DFT results

SrPd$_{2}$Zn (C2/m, monoclinic), neutral zinc self-interstitial, relative to the pure elements, supercell of 36 atoms by GGA-PBEsol -> defect formation energy 2.20 eV
MgZr$_{3}$C$_{2}$ (P6$_{3}$/mmc, hexagonal), neutral carbon self-interstitial, relative to the pure elements, supercell of 36 atoms by r²SCAN+D3(BJ)-ATM -> defect formation energy 0.02 eV